Calculated properties

At the r2SCAN level, calcium metavanadate (Pmn2_1, no. 31) shows an unsigned quadrupole coupling constant (QCC) of V of 7.21 MHz and a highest NQR transition frequency for V of 1.54 MHz.
At the r2SCAN level, Zn2IrBaGe (P4/mmm, no. 123) shows an unsigned quadrupole coupling constant (QCC) of Zn of 46.6 MHz, a highest NQR transition frequency for Zn of 13.8 MHz, an electric field gradient Vzz at Ge of -23.9 ×10²¹ V/m², an EFG asymmetry parameter η at the Ge site of 0.00, an unsigned quadrupole coupling constant (QCC) of Ge of 113 MHz and a highest NQR transition frequency for Ge of 18.9 MHz.
According to r2SCAN, AcH(CN2) (Cmcm, no. 63) has an unsigned quadrupole coupling constant (QCC) of N of 0.604 MHz, a highest NQR transition frequency for N of 0.548 MHz, an electric field gradient Vzz at H of -0.177 ×10²¹ V/m², an EFG asymmetry parameter η at the H site of 0.84, an unsigned quadrupole coupling constant (QCC) of H of 0.012 MHz and a highest NQR transition frequency for H of 0.012 MHz.
According to r²SCAN+rVV10, GeSF2 (Pnna) has an unsigned quadrupole coupling constant (QCC) of S of 35.2 MHz, a highest NQR transition frequency for S of 18.0 MHz, an electric field gradient Vzz at F of 16.7 ×10²¹ V/m² and an EFG asymmetry parameter η at the F site of 0.08.
At the r²SCAN+U+rVV10 level, CoFr4O4 (C2/m, no. 12) shows an unsigned quadrupole coupling constant (QCC) of O of 5.21 MHz and a highest NQR transition frequency for O of 1.45 MHz.
At the r²SCAN+rVV10 level, ZrMo2O8 (P-3m1) shows an unsigned quadrupole coupling constant (QCC) of Mo of 1.19 MHz and a highest NQR transition frequency for Mo of 0.357 MHz.
At the r²SCAN+rVV10 level, InLaBaSe4 (P2_1/m, no. 11) shows an unsigned quadrupole coupling constant (QCC) of La of 51.2 MHz, a highest NQR transition frequency for La of 9.83 MHz, an electric field gradient Vzz at In of -3.91 ×10²¹ V/m², an EFG asymmetry parameter η at the In site of 0.78, an unsigned quadrupole coupling constant (QCC) of In of 73.0 MHz and a highest NQR transition frequency for In of 11.5 MHz.
According to r²SCAN+rVV10, HgRb2BrCl3 (Immm, no. 71) has an unsigned quadrupole coupling constant (QCC) of Br of 222 MHz and a highest NQR transition frequency for Br of 111 MHz.